Calculated properties

## In$_{3}$GaPSb$_{3}$ in R3m, No. 160
PET-OMat-S (machine-learned potential) results
bulk modulus: 41 GPa

## CaAuZn$_{3}$ in I4mm, No. 107
GGA-PBEsol results
bulk modulus: 71 GPa